When a neutral arsenic self-interstitial (As_{i}) in ordered In0.75Ga0.25As [P-4m2] (32-atom cell) is calculated with r2SCAN0 (remark: doubtful), the net spin moment of the cell is 1 μB.

When the neutral aluminum vacancy (V_{Al}) (site 1 of 2) in ordered Ga0.4Al0.6As [C2] (40-atom cell) is calculated with DFT (PBEsol) (remark: doubtful: the moment doesn't fit the electron count, so bands are partly filled on this k-mesh), the net spin moment of the cell is 0.742 μB and the largest spin moment on one atom is 0.062 μB.